DFT results

InP (indium phosphide) (space group F-43m, no. 216), under uniaxial compression along [111], all other stress components relaxed | RPBE | compressive true stress σ_true at 0.8% compressive strain: 0.78 GPa | compressive true stress σ_true at 2% compressive strain: 1.96 GPa | compressive true stress σ_true at 4% compressive strain: 3.90 GPa | compressive true stress σ_true at 6% compressive strain: 5.82 GPa | compressive true stress σ_true at 8% compressive strain: 7.68 GPa | compressive true stress σ_true at 10% compressive strain: 9.46 GPa
RuAl (ruthenium aluminide) (space group Pm-3m, no. 221), under uniaxial compression along [100], all other stress components relaxed | r2SCAN (remark: past the first instability in r2SCAN) | compressive true stress σ_true at 18% compressive strain: 83.5 GPa | compressive true stress σ_true at 19% compressive strain: 84.8 GPa
TaN (tantalum nitride) (space group P-6m2, no. 187), WC structure, under uniaxial compressive stress along [2-1-10] | r2SCAN (remark: past the first instability in r2SCAN) | compressive true stress σ_true at 22% compressive strain: 283.4 GPa | compressive true stress σ_true at 22.8% compressive strain: 296.6 GPa | compressive true stress σ_true at 23.4% compressive strain: 294.7 GPa | compressive true stress σ_true at 24% compressive strain: 279.1 GPa | compressive true stress σ_true at 26% compressive strain: 273.2 GPa
WSi2 (tungsten disilicide) (space group I4/mmm, no. 139), C11b structure, uniaxial compression along [110], all other stress components relaxed | r2SCAN | compressive true stress σ_true at 0.8% compressive strain: 3.99 GPa | compressive true stress σ_true at 2% compressive strain: 10.3 GPa | compressive true stress σ_true at 4% compressive strain: 21.8 GPa | compressive true stress σ_true at 6% compressive strain: 34.5 GPa | compressive true stress σ_true at 8% compressive strain: 48.1 GPa | compressive true stress σ_true at 10% compressive strain: 62.3 GPa
Ir (iridium) (space group Fm-3m, no. 225), under uniaxial compression along [110], all other stress components relaxed | RPBE (remark: past the first instability in r2SCAN) | compressive true stress σ_true at 12% compressive strain: 114.5 GPa | compressive true stress σ_true at 14% compressive strain: 140.9 GPa | compressive true stress σ_true at 16% compressive strain: 166.6 GPa | compressive true stress σ_true at 17.5% compressive strain: 176.0 GPa | compressive true stress σ_true at 18% compressive strain: 172.9 GPa | compressive true stress σ_true at 19% compressive strain: 166.6 GPa
CoSi2 (cobalt disilicide) (space group Fm-3m, no. 225), fluorite structure, uniaxial compression along [100], other stress components relaxed | r2SCAN | compressive true stress σ_true at 0.8% compressive strain: 1.19 GPa | compressive true stress σ_true at 2% compressive strain: 3.17 GPa | compressive true stress σ_true at 4% compressive strain: 7.12 GPa | compressive true stress σ_true at 6% compressive strain: 12.0 GPa | compressive true stress σ_true at 8% compressive strain: 17.9 GPa | compressive true stress σ_true at 10% compressive strain: 25.2 GPa
Mo (molybdenum) (space group Im-3m, no. 229), under uniaxial compression along [110], all other stress components relaxed | PBEsol | compressive true stress σ_true at 11% compressive strain: 32.1 GPa | compressive true stress σ_true at 12% compressive strain: 32.5 GPa | compressive true stress σ_true at 13% compressive strain: 31.9 GPa | compressive true stress σ_true at 14% compressive strain: 28.5 GPa
Al (aluminum) (space group Fm-3m, no. 225), under uniaxial compression along [111], all other stress components relaxed | PBEsol | compressive true stress σ_true at 12% compressive strain: 13.8 GPa
Si3N4 (silicon nitride) (space group P63/m, no. 176), β-Si3N4 type, under purely uniaxial compressive stress along [2-1-10] | RPBE (remark: the structure may change to another form before the highest stress) | compressive true stress σ_true at 16% compressive strain: 36.0 GPa | compressive true stress σ_true at 16.2% compressive strain: 36.4 GPa | compressive true stress σ_true at 16.5% compressive strain: 37.2 GPa | compressive true stress σ_true at 17% compressive strain: 38.3 GPa | compressive true stress σ_true at 17.5% compressive strain: 39.4 GPa | compressive true stress σ_true at 18% compressive strain: 39.9 GPa
TiN (titanium nitride) (space group Fm-3m, no. 225), under uniaxial compression along [100], all other stress components relaxed | PBEsol | compressive true stress σ_true at 0.8% compressive strain: 5.14 GPa | compressive true stress σ_true at 2% compressive strain: 13.6 GPa | compressive true stress σ_true at 4% compressive strain: 30.1 GPa | compressive true stress σ_true at 6% compressive strain: 50.7 GPa | compressive true stress σ_true at 8% compressive strain: 75.7 GPa | compressive true stress σ_true at 10% compressive strain: 105.3 GPa
GaN (gallium nitride) (space group P63mc, no. 186), B4 structure, compression ∥ [0001], uniaxial stress state | PBEsol | compressive true stress σ_true at 12% compressive strain: 30.9 GPa | compressive true stress σ_true at 12.8% compressive strain: 30.9 GPa | compressive true stress σ_true at 14% compressive strain: 30.7 GPa | compressive true stress σ_true at 16% compressive strain: 25.5 GPa
Co (cobalt) (space group P63/mmc, no. 194), under uniaxial compression along [10-10], all other stress components relaxed | RPBE | compressive true stress σ_true at 7.7% compressive strain: 15.8 GPa | compressive true stress σ_true at 8% compressive strain: 15.3 GPa | compressive true stress σ_true at 8.2% compressive strain: 14.7 GPa | compressive true stress σ_true at 8.5% compressive strain: 12.0 GPa | compressive true stress σ_true at 9% compressive strain: 8.57 GPa | compressive true stress σ_true at 10% compressive strain: 0.40 GPa
SiO2 (space group P3121), α-quartz structure, in compression along [0001], other stresses relaxed | PBEsol | compressive true stress σ_true at 12% compressive strain: 11.6 GPa
AlN (aluminum nitride) (space group P63mc, no. 186), B4 structure, compression ∥ [2-1-10], uniaxial stress state | RPBE | compressive true stress σ_true at 0.8% compressive strain: 2.55 GPa | compressive true stress σ_true at 2% compressive strain: 6.56 GPa | compressive true stress σ_true at 4% compressive strain: 13.8 GPa | compressive true stress σ_true at 6% compressive strain: 21.9 GPa | compressive true stress σ_true at 8% compressive strain: 30.9 GPa | compressive true stress σ_true at 10% compressive strain: 40.9 GPa
Ru (space group P63/mmc), in compression along [2-1-10], other stresses relaxed | RPBE | compressive true stress σ_true at 0.8% compressive strain: 3.81 GPa | compressive true stress σ_true at 2% compressive strain: 10.1 GPa | compressive true stress σ_true at 4% compressive strain: 22.2 GPa | compressive true stress σ_true at 6% compressive strain: 36.3 GPa | compressive true stress σ_true at 8% compressive strain: 52.3 GPa | compressive true stress σ_true at 10% compressive strain: 70.1 GPa
SiC (silicon carbide) (space group P63mc, no. 186), 4H structure, compressive strain applied along [0001], other strain components free to relax | RPBE | compressive true stress σ_true at 12% compressive strain: 66.7 GPa | compressive true stress σ_true at 14% compressive strain: 75.9 GPa | compressive true stress σ_true at 16% compressive strain: 82.9 GPa | compressive true stress σ_true at 18% compressive strain: 86.6 GPa | compressive true stress σ_true at 20% compressive strain: 86.8 GPa | compressive true stress σ_true at 22% compressive strain: 85.7 GPa
LiTaO3 (lithium tantalate) (space group R3c, no. 161), LiNbO3 structure, under uniaxial compressive stress along [2-1-10] | r2SCAN | compressive true stress σ_true at 0.8% compressive strain: 1.77 GPa | compressive true stress σ_true at 2% compressive strain: 4.40 GPa | compressive true stress σ_true at 4% compressive strain: 8.77 GPa | compressive true stress σ_true at 6% compressive strain: 13.0 GPa | compressive true stress σ_true at 8% compressive strain: 17.1 GPa | compressive true stress σ_true at 10% compressive strain: 20.9 GPa
W (space group Im-3m), in compression along [111], other stresses relaxed | PBEsol (remark: past the first instability in r2SCAN) | compressive true stress σ_true at 18% compressive strain: 172.7 GPa | compressive true stress σ_true at 20% compressive strain: 208.9 GPa | compressive true stress σ_true at 22% compressive strain: 254.4 GPa | compressive true stress σ_true at 24% compressive strain: 313.8 GPa | compressive true stress σ_true at 26% compressive strain: 384.1 GPa | compressive true stress σ_true at 28% compressive strain: 464.0 GPa
C (carbon) (space group Fd-3m, no. 227), under uniaxial compression along [100], all other stress components relaxed | RPBE | compressive true stress σ_true at 12% compressive strain: 125.3 GPa | compressive true stress σ_true at 14% compressive strain: 145.5 GPa | compressive true stress σ_true at 16% compressive strain: 163.4 GPa | compressive true stress σ_true at 18% compressive strain: 177.6 GPa | compressive true stress σ_true at 20% compressive strain: 189.1 GPa | compressive true stress σ_true at 22% compressive strain: 198.3 GPa
Ga2O3 (gallium oxide) (space group C2/m, no. 12), β-gallia structure, lattice parameters b < c < a, monoclinic angle 104°, compressed in the [010] direction with transverse and shear stresses relaxed | RPBE | compressive true stress σ_true at 0.8% compressive strain: 1.88 GPa | compressive true stress σ_true at 2% compressive strain: 4.96 GPa | compressive true stress σ_true at 4% compressive strain: 10.5 GPa | compressive true stress σ_true at 6% compressive strain: 16.7 GPa | compressive true stress σ_true at 8% compressive strain: 23.5 GPa | compressive true stress σ_true at 10% compressive strain: 31.0 GPa
NiSi (nickel monosilicide) (space group Pnma, no. 62), MnP-type, b < a < c, uniaxial compression along [001], all other stress components relaxed | RPBE (remark: the structure may change to another form before the highest stress; not well converged with the k-mesh, so an early peak may not be real) | compressive true stress σ_true at 15.5% compressive strain: 10.0 GPa | compressive true stress σ_true at 16% compressive strain: 10.1 GPa | compressive true stress σ_true at 18% compressive strain: 12.0 GPa | compressive true stress σ_true at 20% compressive strain: 15.5 GPa | compressive true stress σ_true at 21% compressive strain: 16.8 GPa | compressive true stress σ_true at 21.5% compressive strain: 16.7 GPa
MoSi2 (molybdenum disilicide) (space group I4/mmm, no. 139), C11b structure, uniaxial compression along [100], all other stress components relaxed | PBEsol (remark: past the first instability in r2SCAN) | compressive true stress σ_true at 12% compressive strain: 47.5 GPa | compressive true stress σ_true at 14% compressive strain: 52.8 GPa | compressive true stress σ_true at 14.7% compressive strain: 53.2 GPa | compressive true stress σ_true at 15% compressive strain: 53.0 GPa | compressive true stress σ_true at 15.5% compressive strain: 52.1 GPa | compressive true stress σ_true at 16% compressive strain: 21.7 GPa
LiNbO3 (lithium niobate) (space group R3c, no. 161), LiNbO3 structure, under uniaxial compressive stress along [0001] | RPBE | compressive true stress σ_true at 12% compressive strain: 22.5 GPa | compressive true stress σ_true at 14% compressive strain: 26.5 GPa | compressive true stress σ_true at 16% compressive strain: 30.7 GPa
Cu (copper) (space group Fm-3m, no. 225), under uniaxial compression along [111], all other stress components relaxed | RPBE | compressive true stress σ_true at 12% compressive strain: 21.4 GPa